## non-crystalline Si3N4 with 4.3 surface NH2 and 4.3 surface NH per square nanometer, reaction N-H* + Ge2H6 → N-GeH3* + GeH4, 10 Pa gas pressure, 1.16 nm² cell
transition-state theory on ωB97M-V//r2SCAN+rVV10 results
remark: r2SCAN+rVV10 missed its lab check on sticking probabilities; its edge-sharing tetrahedra may be unusually reactive; one patch of a glass that a learned potential made; the slab has a lower form
log10 of the net rate per site in s⁻¹ at 150 °C, ignoring competing reactions: -12.3
log10 of the net rate per site in s⁻¹ at 250 °C, ignoring competing reactions: -9.9
log10 of the net rate per site in s⁻¹ at 350 °C, ignoring competing reactions: -8.2
log10 of the net rate per site in s⁻¹ at 450 °C, ignoring competing reactions: -7.0